DFT results

Formula	Space group	Functional	E_f [eV/atom]
yttrium scandium selenide (Y3Sc4Se8)	C2/m, #12	r²SCAN	-2.0
Sr6Ca2Mn5Fe3O24	P2, #3	r²SCAN+U	-2.4
Mg-Hf-Mn compound MgHf3Mn2	P4/mmm, #123	r²SCAN	0.0
KLiAgPS4	I-4	r²SCAN	-0.9
hafnium chromium silicide (Hf2CrSi2)	C2/m, #12	r²SCAN	-0.7
C10H14S2	C2/c, #15	r²SCAN+rVV10	-0.1
Mg-Zn-Al compound MgZnAl6	Amm2, #38	r²SCAN	0.0
CdTl2GePo4	I-42m	r²SCAN+rVV10	-0.2